According to GGA-PBEsol, rock salt silicon carbide in Fm-3m has a near-Fermi-level density of states (DOS, window half-width ≈ 0.2 eV) of 0.136 states/eV per atom and an energy relative to wurtzite of 651.6 meV/atom.
At the DFT-LDA level, Ca2AsBr in R-3m shows a formation energy from the elements of -1.72 eV per atom.